Calculated properties

B3 (zinc blende) Al₀.₇₅Sc₀.₂₅N containing 6.25 at.% substitutional Zn (cation-site basis) and 2.08% compensating V_N (N-site basis) (relaxed lattice parameters and positions (zero stress), one Al₃₃Sc₁₂Zn₃N₄₇ SQS, no configurational averaging) was studied in r²SCAN+rVV10, where its effective coordination number of N equals 3.9 and its mean bond length of N equals 1.935 Å. Within r²SCAN+rVV10, rock salt-type AlN:Mg,Zr (4.17% Mg, 4.17% Zr, relative to all cations) (relaxed lattice parameters and positions (zero stress), one Al₄₄Mg₂Zr₂N₄₈ SQS, no configurational averaging) is found to have an effective coordination number of N of 5.9 and a mean bond length of N of 2.035 Å. B/Y co-substituted wurtzite AlN with cation-site fractions of 16.7% B and 16.7% Y (relaxed lattice parameters and positions (zero stress), one Al₃₂B₈Y₈N₄₈ SQS, no configurational averaging) was studied in r²SCAN+rVV10, where its effective coordination number of N equals 2.6 and its mean bond length of N equals 1.751 Å. Within r²SCAN+rVV10, rock salt-type AlN:Mg,Si (4.17% Mg, 4.17% Si, relative to all cations) (relaxed lattice parameters and positions (zero stress), one Al₄₄Mg₂Si₂N₄₈ SQS, no configurational averaging) is found to have an effective coordination number of N of 5.9 and a mean bond length of N of 2.016 Å. Within r²SCAN+rVV10, layered hexagonal (held flat) AlN with Mg on 33.3% of the cation sites and Ta on 16.7% of the cation sites (stress-free, one quasi-random Al24Mg16Ta8N48 cell) is found to have an effective coordination number of N of 4.6 and a mean bond length of N of 2.014 Å. wurtzite GaN with Zn on 8.33% of the cation sites and Ti on 8.33% of the cation sites ((0001) film at +2% biaxial strain, one quasi-random Ga40Zn4Ti4N48 cell) was studied in r²SCAN+rVV10, where its effective coordination number of N equals 3.9 and its mean bond length of N equals 1.967 Å. Within r²SCAN+rVV10, Mg/Ti co-substituted wurtzite GaN with cation-site fractions of 8.33% Mg and 8.33% Ti ((0001) growth plane, -2% biaxial strain, disorder represented by a single quasi-random Ga₄₀Mg₄Ti₄N₄₈ supercell) is found to have an effective coordination number of N of 3.9 and a mean bond length of N of 1.932 Å. nonpolar layered hexagonal Al₀.₆₇Sc₀.₃₃N with its layers held flat and titanium substituting for 4.17% of the cations and carbon for 4.17% of the anions (relaxed lattice parameters and positions (zero stress), one Al₃₀Sc₁₆Ti₂C₂N₄₆ SQS, no configurational averaging) was studied in r²SCAN+rVV10, where its effective coordination number of N equals 4.5, its mean bond length of N equals 2.018 Å, its effective coordination number of C equals 4.7 and its mean bond length of C equals 2.050 Å.